Simulation summary

Hf solute at the (11-22)[1-100] symmetrical tilt grain boundary in hcp Ru, areal solute density 1/0.95 nm⁻² / r²SCAN (remark: only its sign was checked against measurements; the host has moments that may be an artifact) / Rice-Wang change in the work of separation per solute atom (negative if embrittling) (solute at its most stable site on either fracture surface) -0.57 eV / change in the work of separation per area (solute at its most stable site on either fracture surface) -0.10 J/m²
Al-segregated Ru(0001)/α-quartz SiO2(0001) coincidence interface, O-terminated, areal solute density 1/0.82 nm⁻², commensurate 13:4 surface cells, θ = 13.9°, ε(SiO2) = -0.9%, -0.9% / GGA-PBEsol (remark: the same calculation in r2SCAN missed its lab check; an idealized interface, with no sites tried inside the SiO2; may depend strongly on the coverage; the fracture surfaces are metastable; the bare oxygen-rich face may have a lower form) / Rice-Wang change in the work of separation per solute atom (negative if embrittling) (solute on the Ru fracture surface) 1.47 eV
S in place of Ti at the coincidence-lattice heterointerface of C54 TiSi2(001) and N-terminated TiN(111), 1 solute per 1.38 nm², 7:19 surface-cell coincidence, twist 4.2°, TiN strain -3.1% and -3.6%, axes set so that a < b < c / r²SCAN (remark: this method missed its lab check; an idealized interface, with no sites tried inside the TiN; may depend strongly on the coverage; the host has moments that may be an artifact; the conductor would break within itself first; the fracture surfaces are metastable) / Rice-Wang change in the work of separation per solute atom (negative if embrittling) (solute on the TiSi2 fracture surface) -3.74 eV / change in the work of separation per area (solute on the TiSi2 fracture surface) -0.44 J/m²
Ca segregant at the N-terminated Cu(111)/TiN(111) coincidence interface, areal solute density 1/0.66 nm⁻², commensurate 4:3 surface cells, θ = 30°, ε(TiN) = -2.4%, -2.4% / r²SCAN (remark: this method missed its lab check; an idealized interface, with no sites tried inside the TiN; may depend strongly on the coverage; the two sides sheared, so it depends on the coverage) / Rice-Wang change in the work of separation per solute atom (negative if embrittling) (solute on the TiN fracture surface) -3.89 eV / change in the work of separation per area (solute on the TiN fracture surface) -0.94 J/m²
RhAl (CsCl prototype), Σ3 (111)[1-10] symmetric tilt grain boundary, Zr on Al site, areal solute density 1/0.61 nm⁻² / RPBE (remark: not checked against measurements; the fracture surfaces are metastable) / Rice-Wang change in the work of separation per solute atom (negative if embrittling) (solute at its most stable site on either fracture surface) -0.60 eV
interfacial Sb in the Mo(110)/Ti-TiN(111) coincidence interface (Ti-terminated TiN), areal solute density 1/0.98 nm⁻², commensurate 14:13 surface cells, θ = 0.8°, ε(TiN) = 0.2%, -2.7% / GGA-PBEsol (remark: the same calculation in r2SCAN missed its lab check; an idealized interface, with no sites tried inside the TiN) / Rice-Wang change in the work of separation per solute atom (negative if embrittling) (solute on the TiN fracture surface) -1.58 eV
Sn-doped Σ9 (114)[1-10] symmetric tilt grain boundary of fcc Ir, areal solute density 1/1.25 nm⁻² / RPBE (remark: only its sign in r2SCAN was checked against measurements; the parted cell's thin grains changed as it relaxed) / Rice-Wang change in the work of separation per solute atom (negative if embrittling) (solute left where the cleavage finds it) -1.29 eV
B on the Si site at the tetragonal MoSi2(110)/Ru(0001) coincidence interface, one solute per 1.24 nm² of interface, lattice-matched at 7:19 surface cells with a 4.2° twist, mismatch strain of 1.6% and 1.3% taken up by Ru / r²SCAN (remark: this method missed its lab check; an idealized interface, with no sites tried inside the Ru; the conductor would break within itself first) / Rice-Wang change in the work of separation per solute atom (negative if embrittling) (solute on the MoSi2 fracture surface) 0.26 eV / change in the work of separation per area (solute on the MoSi2 fracture surface) 0.03 J/m²
Y at the Σ5 (001) twist grain boundary in fcc Cu, one solute atom per 0.64 nm² / RPBE (remark: only its sign in r2SCAN was checked against measurements) / Rice-Wang change in the work of separation per solute atom (negative if embrittling) (solute at its most stable site on either fracture surface) -0.31 eV
Al substituting for Ta at the (11-21) twin boundary in WC-type TaN, one solute atom per 0.66 nm² / r²SCAN (remark: not checked against measurements; the host has moments that may be an artifact) / Rice-Wang change in the work of separation per solute atom (negative if embrittling) (solute left where the cleavage finds it) -1.92 eV / change in the work of separation per area (solute left where the cleavage finds it) -0.47 J/m² / free-surface segregation energy from a substitutional site in bulk TaN (negative if bound) (solute left where the cleavage finds it) -3.35 eV
Ru segregated to the coincidence interface between Ir(111) and Ti(0001), one solute per 1.02 nm² of interface, lattice-matched at 16:13 surface cells with a 13.9° twist, mismatch strain of 2.7% and 2.7% taken up by Ti / GGA-PBEsol (remark: the same calculation in r2SCAN missed its lab check; an idealized interface, with no sites tried inside the Ti; the interface's composition is only metastable; a lower structure may exist; the conductor would break within itself first) / Rice-Wang change in the work of separation per solute atom (negative if embrittling) (solute on the Ir fracture surface) -0.12 eV
Ge segregant at the N-terminated Cu(111)/WC-type TaN(0001) coincidence interface, areal solute density 1/0.66 nm⁻², commensurate 4:3 surface cells, θ = 30°, ε(TaN) = -0.6%, -0.6% / r²SCAN (remark: this method missed its lab check; an idealized interface, with no sites tried inside the TaN; the fracture surfaces are metastable) / Rice-Wang change in the work of separation per solute atom (negative if embrittling) (solute on the Cu fracture surface) -0.80 eV / change in the work of separation per area (solute on the Cu fracture surface) -0.19 J/m²